Compound	Method	Remark	Result
one O atom on free-standing monolayer 1H-WSe2 with one Se vacancy in the upper face	transition-state theory on rev-vdW-DF2 on r2SCAN+rVV10 geometries	not checked against measurements; a lower site may be missing; the highest hop lies on one face, not in the crossing; rough, by a factor of ten or more; no tunnelling	log10 of the rate of crossing the barrier through the sheet in s⁻¹ (from where it lands from above, 25 °C) -90.8; log10 of the rate of crossing the barrier through the sheet in s⁻¹ (from where it lands from above, 400 °C) -32.6
individual Ne atom on a defect-free, free-standing trigonal prismatic (1H) MoTe2 monolayer	transition-state theory on rev-vdW-DF2 on r2SCAN+rVV10 geometries	not checked against measurements; rough, by a factor of ten or more; no tunnelling	log10 of the rate of crossing the barrier through the sheet in s⁻¹ (per opening, from the gas at 1 bar, 25 °C) -86.0; log10 of the rate of crossing the barrier through the sheet in s⁻¹ (per opening, from the gas at 1 bar, 400 °C) -34.7
one N atom on free-standing graphene with a divacancy whose 4 rim atoms are replaced by O	transition-state theory on rev-vdW-DF2 on r2SCAN+rVV10 geometries	not checked against measurements; bonds of the sheet break open; rough, by a factor of ten or more; no tunnelling	log10 of the rate of crossing the barrier through the sheet in s⁻¹ (from where it lands, 25 °C) -17.9; log10 of the rate of crossing the barrier through the sheet in s⁻¹ (from where it lands, 400 °C) -0.6
one S atom on a free-standing h-BN monolayer with a single-hexagon pore (six atoms removed), each of the 6 pore-edge atoms saturated by one H	transition-state theory on HSE06-D3(BJ) on r2SCAN+rVV10 geometries	not checked against measurements; bonds of the sheet break open; the atom probably desorbs more easily than it passes; rough, by a factor of ten or more; no tunnelling	log10 of the rate of crossing the barrier through the sheet in s⁻¹ (from where it lands, 25 °C) -24.8; log10 of the rate of crossing the barrier through the sheet in s⁻¹ (from where it lands, 400 °C) -4.1
one F atom on free-standing graphene with a single C vacancy whose 3 rim atoms are replaced by N	transition-state theory on rev-vdW-DF2 on r2SCAN+rVV10 geometries	not checked against measurements; the atom probably desorbs more easily than it passes; rough, by a factor of ten or more; no tunnelling	log10 of the rate of crossing the barrier through the sheet in s⁻¹ (from where it lands, 25 °C) -52.9; log10 of the rate of crossing the barrier through the sheet in s⁻¹ (from where it lands, 400 °C) -16.4
one Xe atom on free-standing graphene with a C6-ring vacancy	transition-state theory on HSE06-D3(BJ) on r2SCAN+rVV10 geometries	not checked against measurements; rough, by a factor of ten or more; no tunnelling	log10 of the rate of crossing the barrier through the sheet in s⁻¹ (per opening, from the gas at 1 bar, 25 °C) 0.4; log10 of the rate of crossing the barrier through the sheet in s⁻¹ (per opening, from the gas at 1 bar, 400 °C) 3.6